DFT results

With DLPNO-CCSD(T)/CBS//B3LYP-D4 plus ωB97M-V/SMD solvation, we obtain for the reaction SiH$_2$(OH)-SiH$_3$ + F⁻ (Si-Si cleavage, aqueous, Si cluster model) (with 3 extra explicit water molecules and 1 M etchant, via an associative route) (remark: this method missed its lab check) a Gibbs energy barrier at 25 °C (largest rise from the reactants or any minimum reached first) of 58.2 kJ/mol and a log10 of the Eyring rate per bond in s⁻¹ (25 °C, 1 mol/L of etchant) of 2.6.